[LAK on r²SCAN geometries] amorphous In-Ga-Zn-O (In:Ga:Zn = 2:1:3), O atom (bonded to 1 Ga and 3 Zn; 2.43 Å from the defect) at interstitial H (charge -1; as H on metal; nearest metals Ga at 1.7 Å, Zn at 2.0 Å, Zn at 2.4 Å, Zn at 2.8 Å and Zn at 3.2 Å) (remark: such values missed their lab check; a learned potential made the glass; usually not the lowest form at this charge; the sign means little, as η is near 1): quadrupole coupling C_Q of ¹⁷O = 2.60 MHz
[RPBE] the Σ5 (310)[001] symmetric tilt grain boundary in bcc Mo, pulled along its normal at 0 K with the lateral lattice held, 52-site bicrystal 5.2 Å across at its narrowest with boundaries 13 Å apart, 450 eV cutoff, strain counted from the clean bicrystal's length, tension positive: normal stress (at 0% strain) = -0.6 GPa, normal stress (at 3% strain) = 9.7 GPa, normal stress (at 6% strain) = 17.8 GPa, normal stress (at 9% strain) = 24.0 GPa, normal stress (at 10.5% strain) = 26.5 GPa